When MgCdGe$_2$P$_4$ (I-4, tetragonal) is calculated with PBEsol, the bulk modulus is 71 GPa.
We ran LDA on SnO$_2$ (P3$_2$21, trigonal) and found that its calculated band gap is 1.9 eV. Experiment gives SnO2 (rutile, P42/mnm) a band gap of 3.7 eV (0 K).
We ran PBEsol on a neutral N monovacancy in MoRuN$_2$ (P6$_3$/mmc, hexagonal) (relative to the pure elements, supercell of 32 atoms) and found that its defect formation energy is 0.1 eV.
When TiPtSe$_2$Te$_2$ (Cm, monoclinic) is calculated with rev-vdW-DF2, the energy of formation is -0.7 eV per atom.
We ran PBE on a substitutional Hf impurity at the vanadium site in VF$_3$ (R-3c, rhombohedral) (Hf doping level: 12.5%) and found that its net spin moment of the cell is 15 μB and its largest spin moment on one atom is 2.018 μB.
We ran PET-OMat-S (machine-learned potential) on the beta-NaFeO2-type LiGaS$_2$(010) surface (7.9 Å thin film) and found that its surface energy is 0.4 J/m².
We ran r2SCAN on a substitutional Cd impurity at the Sb site in CuMnSb (I-4m2, tetragonal) (1-in-8 replacement) and found that its density of states within about 0.4 eV of the Fermi level is 0.259 states/eV per atom, its spin polarisation near the Fermi level is -6.68 %, its net spin moment of the cell is 0.104 μB and its largest spin moment on one atom is 4.087 μB.
We ran r2SCAN on a substitutional Bi impurity at the Si site (site 1 of 4) in Hf$_2$ZrTiSi$_4$ (Pm, monoclinic) (1-in-16 replacement) (remark: doubtful: it includes the strain energy of another functional's geometry) and found that its substitution energy is 3.5 eV.
When the Ni$_2$GeSi(001) surface (P2$_1$/m, monoclinic) (5.7 Å thin film) is calculated with PBEsol, the work function is 4.4 eV.
We ran rev-vdW-DF2 on the SnSiC$_2$(110) surface (I-42d, tetragonal) (10.1 Å thin film) and found that its ionization potential is 5.4 eV.
We ran HSE06 on a substitutional Si impurity at the As site (site 2 of 6) in GaAl$_5$As$_6$ (Cm, monoclinic) (1-in-18 replacement) (remark: doubtful) and found that its net spin moment of the cell is 1 μB.
We ran PBE on ZrSc$_2$Ru$_3$P$_3$ (Amm2, orthorhombic) (remark: doubtful: the cell and its end members may not have kept one structure) and found that its energy of mixing from ScRuP and ZrRuP in the P-62m structure is 5.754 meV/atom.